Calculated properties

At the PBEsol ΔSCF on r2SCAN+rVV10 geometries level, a C atom (in a molecule with no bond to the surface; bonded to H and 2 C) of intact adsorbed 2,2,6,6-tetramethyl-3,5-heptanedione (enol) on α-cristobalite SiO2(101) with 2.4 OSiMe3 and 2.4 OH per nm² (coverage 0.61 per nm²) (remark: its lab check passed, but had no case like this; one of several forms of this termination) shows a C 1s BE (vs. E_vac of the adsorbate-free surface, one-point calibration to experiment) of 289.73 eV.